Simulation summary

With RPBE//rev-vdW-DF2, we obtain for Al(CH3CH(CH2)CH3)3I adsorbed on Al/Cu-terminated η2-CuAl(001) (axes b < c < a) (remark: the same calculation in rev-vdW-DF2 missed its lab check) a formation energy relative to Al(s), CH4(g), HI(g) and H2(g) of 8.40 eV.
Calculations on O_i near the a-HfO2/a-In2O3 interface (0.0 Å into the amorphous HfO2 from interface 1, bonded to 1 Hf + 2 O at charge +2, bonded to 2 Hf + 1 In at charge -2, Fermi level at the VBM of amorphous In2O3, against O2 molecules) with HSE06 (remark: one site in one model; not converged with the cell's size; not checked against measurements) yield an E_form(q = +2) of -1.14 eV and an E_form(q = -1) of 3.14 eV.
Calculations on C5H5 on Cu(111) with r2SCAN+rVV10//rev-vdW-DF2 (remark: the same calculation in rev-vdW-DF2 missed its lab check) yield a formation energy relative to CH4(g) and H2(g) of 5.57 eV.
With r2SCAN+rVV10, we obtain for an O monovacancy near the interface of SnO(001) capped with amorphous Al2O3 (2.8 Å into the SnO from interface 2, at a site bonded to 4 Sn, Fermi level at the VBM of SnO, against O2 molecules) (remark: one site in one model; not converged with the cell's size; not checked against measurements) an E_form(q = +2) of 4.99 eV.
With r2SCAN, we obtain for an Al vacancy near the interface of pseudomorphic Al0.25Ga0.75N on GaN(0001) (6.1 Å into the Al0.25Ga0.75N from interface 2, the N face, (000-1), of GaN against Al0.25Ga0.75N, at a site bonded to 4 N, Fermi level at the VBM of GaN, against fcc Al) (remark: one site in one model; a broken-symmetry spin state; not checked against measurements) an E_form(q = +1) of 9.39 eV.
With r2SCAN+rVV10//rev-vdW-DF2, we obtain for C2 on Al/Co-terminated CoAl(110) in the presence of preadsorbed iodine (3.3 × 10¹⁴ atoms/cm²) (surface cell area 0.91 nm²) (remark: the same calculation in rev-vdW-DF2 missed its lab check on clean surfaces; the slab's lower magnetic state isn't used) a formation energy relative to CH4(g) and H2(g) of 3.56 eV.
Calculations on O_i near the a-HfO2/a-InGaZnO4 interface (6.9 Å into the amorphous InGaZnO4 from interface 2, bonded to 1 In + 1 O + 1 Zn at charge 0, bonded to 1 Ga + 3 Zn at charge -2, Fermi level at the VBM of amorphous InGaZnO4, against O2 molecules) with r2SCAN (remark: one site in one model; not checked against measurements) yield an E_form(q = 0) of 0.86 eV.
With RPBE//rev-vdW-DF2, we obtain for SiH2I on PtSi(011) (axes b < a < c), Si termination, precovered with 5.1 F per nm² (surface cell area 1.58 nm²) (remark: the same calculation in rev-vdW-DF2 missed its lab check on clean surfaces) a reaction energy to form it from the gases SiH4, HI and H2 of 0.01 eV and a ΔΔE_ads vs. clean surface (positive = weaker binding) of 1.24 eV.